Computed values

pristine W(110), reaction [C6H6N]* + TaCl5 → Cl* + [C6H6N]TaCl4* at a full inhibitor layer of aniline (bound by aniline → C6H6N* + ½ H2; 2.7 per nm²), 1.48 nm² cell, gas at 10 Pa; transition-state theory on r2SCAN+rVV10 (remark: not checked against measurements; an unconfirmed saddle; the product can fall back, so it assumes a further step that takes 1 s; with estimated vibrations); log10 of the net rate per site in s⁻¹, ignoring competing reactions (250 °C) -1.1; log10 of the net rate per site in s⁻¹, ignoring competing reactions (400 °C) -4.0; log10 of the net rate per site in s⁻¹, ignoring competing reactions (550 °C) -5.8
amorphous HfO2 surface bearing 6.7 OH groups per nm², reaction O-H* + Hf(NO3)4 → O-Hf(NO3)3* + HNO3 at a full inhibitor layer of acetylacetone (enol) (bound by Hacac + OH* → C5H7O2* + H2O; 3.3 per nm²), 1.19 nm² cell, gas at 10 Pa; transition-state theory on optB88-vdW//r2SCAN+rVV10 (remark: not checked against measurements; one patch of a glass that a learned potential made; the inhibitors move aside, over an unknown barrier; with estimated vibrations); Arrhenius activation energy of desorption of the gaseous product (250 °C) 0.79 eV; log10 of the rate constant of desorption of the gaseous product in s⁻¹ (250 °C) 9.9
bare TiN(100) surface, bis(acetylacetonato)dicarbonylruthenium adsorbed, 1.78 nm² cell; r2SCAN+rVV10 (remark: not checked against measurements; the adsorbed molecule has a nearly broken bond); molecular adsorption energy (negative if bound) -3.67 eV
amorphous SiO2 surface bearing 4.1 OH groups per nm², tris(cyclopentadienyl)lanthanum adsorbed on a full inhibitor layer of (dimethylamino)trimethylsilane (bound by SiMe3(NMe2) + H* → SiC3H9* + C2H7N; 2.8 per nm²), less one molecule per cell,, 1.45 nm² cell; transition-state theory on rev-vdW-DF2//r2SCAN+rVV10 (remark: not checked against measurements; one patch of a glass that a learned potential made; the slab has a lower form; with estimated vibrations); Arrhenius activation energy of molecular desorption (250 °C) 0.72 eV; log10 of the rate constant of molecular desorption in s⁻¹ (150 °C) 8.9; log10 of the rate constant of molecular desorption in s⁻¹ (250 °C) 10.6; log10 of the rate constant of molecular desorption in s⁻¹ (350 °C) 11.7